{"formula": "Ta5Ge3", "sg": "P6_3/mcm", "xc": "PBE", "remark": "doubtful", "density of states N(E) averaged over approximately EF ± 0.4 eV [states/eV per atom]": 0.634}
{"formula": "wurtzite zinc oxide", "case": "under uniaxial strain of -2% in the [1-100] direction", "xc": "HSE06@PBE", "theoretical smallest direct gap [eV]": 2.646, "experiment": "unstrained ZnO (P63mc): band gap 3.3 eV (298 K)"}
{"formula": "D022 niobium trialuminide", "case": "+2.25% biaxial strain parallel to (001)", "xc": "MACE-MPA-0 (machine-learned potential)", "remark": "without LO-TO splitting", "highest optical phonon frequency at Γ [1/cm]": 322}
{"formula": "PtCoPd6", "sg": "R-3m", "xc": "WC", "density of states N(E) averaged over approximately EF ± 0.2 eV [states/eV per atom]": 1.398, "spin polarization around the Fermi energy [%]": -30.42, "largest local spin magnetic moment μ_spin [μB]": 2.160}
{"formula": "WSTe", "sg": "R3m", "xc": "optB88-vdW", "E_form [eV per atom]": -0.5}
{"formula": "Ba2InSbSe5", "sg": "Cmc21", "case": "+0.75% uniaxial strain along [001]", "xc": "SevenNet-0+D3(BJ) (machine-learned potential)", "strain energy per atom [meV/atom]": 0.138, "stress along the uniaxial loading direction (positive for tension) [GPa]": 0.198}
{"formula": "Sr2ZrRuO6", "sg": "I4/m", "case": "ε_biax = +4.5% in the (001) plane, all other strains zero", "xc": "PBEsol", "magnetic moment per atom [μB per atom]": 0.2}
{"formula": "PtMoTe4", "sg": "P-6m2", "case": "+2% biaxial strain in the (0001) plane", "xc": "LDA", "density of states N(E) averaged over approximately EF ± 0.2 eV [states/eV per atom]": 0.547}
{"formula": "tetragonal hafnia", "case": "under uniaxial strain of +2% in the [001] direction", "xc": "revTPSS", "strain energy per atom [meV/atom]": 3.855, "stress along the uniaxial loading direction (positive for tension) [GPa]": 5.792}
{"formula": "BaHg2As2", "sg": "I4/mmm", "case": "under uniaxial strain of -2.4% in the [110] direction", "xc": "WC", "density of states N(E) averaged over approximately EF ± 0.2 eV [states/eV per atom]": 0.196, "strain energy per atom [meV/atom]": 2.472, "stress along the uniaxial loading direction (positive for tension) [GPa]": -1.347}
{"formula": "PZO", "sg": "Cmcm", "case": "under uniaxial strain of +1.6% in the [100] direction", "xc": "PET-OMat-S (machine-learned potential)", "strain energy per atom [meV/atom]": 2.380, "stress along the uniaxial loading direction (positive for tension) [GPa]": 3.240}
{"formula": "SrMgS2", "sg": "P4/mmm", "case": "using the SrMgSe2 cell parameters", "xc": "AM05", "theoretical bandgap [eV]": 1.2}
{"formula": "KPbAs", "sg": "P4_2/mmc", "xc": "optB88-vdW", "average volume per atom [Å3/atom]": 37}
{"formula": "SnGeO4", "sg": "P2_1/c", "case": "+1% biaxial strain parallel to (001)", "xc": "rigid-ion Morse (force field)", "average volume per atom [Å3/atom]": 11}
{"formula": "cadmium sulphide", "sg": "P-6m2", "xc": "r2SCAN+D3(BJ)", "E − EWZ [meV/atom]": 276.0}
{"formula": "Re3B", "sg": "Cmcm", "case": "at 6 GPa", "xc": "PBE", "density of states N(E) averaged over approximately EF ± 0.2 eV [states/eV per atom]": 0.548}